Ag-Zn-In compound AgZn<sub>2</sub>In [Cm]; r2SCAN; ε<sub>2</sub> at 3 eV excluding the intraband (Drude) term 9.9; ε<sub>2</sub> at 5 eV excluding the intraband (Drude) term 1.7
tetragonal NbRu; r2SCAN; ε<sub>2</sub> at 3 eV excluding the intraband (Drude) term 32; ε<sub>2</sub> at 5 eV excluding the intraband (Drude) term 17
Sr4Sn5Si2 [P2/m]; r2SCAN; ε<sub>2</sub> at 3 eV excluding the intraband (Drude) term 11; ε<sub>2</sub> at 5 eV excluding the intraband (Drude) term 6.1
Zr<sub>2</sub>Co<sub>3</sub>Ge (zirconium cobalt germanide) [R-3m]; r2SCAN; ε<sub>2</sub> at 3 eV excluding the intraband (Drude) term 16; ε<sub>2</sub> at 5 eV excluding the intraband (Drude) term 9.3
W-Ni compound WNi<sub>3</sub> [Pmmn]; r2SCAN; ε<sub>2</sub> at 0.5 eV excluding the intraband (Drude) term 26; ε<sub>2</sub> at 0.75 eV excluding the intraband (Drude) term 26; ε<sub>2</sub> at 1 eV excluding the intraband (Drude) term 36; ε<sub>2</sub> at 1.25 eV excluding the intraband (Drude) term 35; ε<sub>2</sub> at 1.5 eV excluding the intraband (Drude) term 39; ε<sub>2</sub> at 2 eV excluding the intraband (Drude) term 38
Ba-Ag-Sn compound Ba<sub>3</sub>Ag<sub>2</sub>Sn<sub>9</sub> [Immm]; r2SCAN; ε<sub>2</sub> at 3 eV excluding the intraband (Drude) term 16; ε<sub>2</sub> at 5 eV excluding the intraband (Drude) term 4.4
Li4CdAl3 [P-4m2]; r2SCAN; ε<sub>2</sub> at 0.5 eV excluding the intraband (Drude) term 38; ε<sub>2</sub> at 0.75 eV excluding the intraband (Drude) term 25; ε<sub>2</sub> at 1 eV excluding the intraband (Drude) term 7.9; ε<sub>2</sub> at 1.25 eV excluding the intraband (Drude) term 4.0; ε<sub>2</sub> at 1.5 eV excluding the intraband (Drude) term 4.1; ε<sub>2</sub> at 2 eV excluding the intraband (Drude) term 22
Sr-In compound Sr<sub>2</sub>In<sub>3</sub> [Fdd2]; r2SCAN; ε<sub>2</sub> at 3 eV excluding the intraband (Drude) term 10; ε<sub>2</sub> at 5 eV excluding the intraband (Drude) term 4.0
La-Mg-Ru compound La<sub>2</sub>Mg<sub>2</sub>Ru [C2/c]; r2SCAN; ε<sub>2</sub> at 3 eV excluding the intraband (Drude) term 12; ε<sub>2</sub> at 5 eV excluding the intraband (Drude) term 5.3
Zr-Ru-Ir compound Zr<sub>5</sub>Ru<sub>4</sub>Ir [P4/mmm]; r2SCAN; ε<sub>2</sub> at 0.5 eV excluding the intraband (Drude) term 64; ε<sub>2</sub> at 0.75 eV excluding the intraband (Drude) term 44; ε<sub>2</sub> at 1 eV excluding the intraband (Drude) term 31; ε<sub>2</sub> at 1.25 eV excluding the intraband (Drude) term 26; ε<sub>2</sub> at 1.5 eV excluding the intraband (Drude) term 25; ε<sub>2</sub> at 2 eV excluding the intraband (Drude) term 19
V11Pt [Immm]; r2SCAN; ε<sub>2</sub> at 0.5 eV excluding the intraband (Drude) term 88; ε<sub>2</sub> at 0.75 eV excluding the intraband (Drude) term 48; ε<sub>2</sub> at 1 eV excluding the intraband (Drude) term 43; ε<sub>2</sub> at 1.25 eV excluding the intraband (Drude) term 35; ε<sub>2</sub> at 1.5 eV excluding the intraband (Drude) term 32; ε<sub>2</sub> at 2 eV excluding the intraband (Drude) term 24
Y-Zr-Zn compound YZr<sub>2</sub>Zn<sub>6</sub> [P6/mmm]; r2SCAN; ε<sub>2</sub> at 3 eV excluding the intraband (Drude) term 8.4; ε<sub>2</sub> at 5 eV excluding the intraband (Drude) term 10
ScHfRu2 [P4/mmm]; r2SCAN; ε<sub>2</sub> at 0.5 eV excluding the intraband (Drude) term 20; ε<sub>2</sub> at 0.75 eV excluding the intraband (Drude) term 9.8; ε<sub>2</sub> at 1 eV excluding the intraband (Drude) term 3.0; ε<sub>2</sub> at 1.25 eV excluding the intraband (Drude) term 3.5; ε<sub>2</sub> at 1.5 eV excluding the intraband (Drude) term 9.7; ε<sub>2</sub> at 2 eV excluding the intraband (Drude) term 19
Ti<sub>3</sub>WB<sub>4</sub> (titanium tungsten boride) [Pm]; r2SCAN; ε<sub>2</sub> at 3 eV excluding the intraband (Drude) term 16; ε<sub>2</sub> at 5 eV excluding the intraband (Drude) term 10
La-Pt-Au-Sn compound La<sub>2</sub>PtAu<sub>3</sub>Sn<sub>4</sub> [P-4m2]; r2SCAN; ε<sub>2</sub> at 3 eV excluding the intraband (Drude) term 12; ε<sub>2</sub> at 5 eV excluding the intraband (Drude) term 7.2
Sc<sub>6</sub>P<sub>5</sub> (scandium phosphide) [C2/m]; r2SCAN; ε<sub>2</sub> at 3 eV excluding the intraband (Drude) term 11; ε<sub>2</sub> at 5 eV excluding the intraband (Drude) term 8.1